Computed values

Formula & Symmetry & Method & net magnetization [Bohr magnetons per atom] \\
\hline
TaNi₄Be₂ & P4₂/mnm, no. 136 & r²SCAN & 0.00 \\